Computed values

1. Mo2W2Se7S [Cm, no. 8]: optB88-vdW (remark: doubtful: it includes the strain energy of another functional's geometry) energy of mixing from MoWSe4 and MoWS4 in the P-6m2 structure 5.601 meV/atom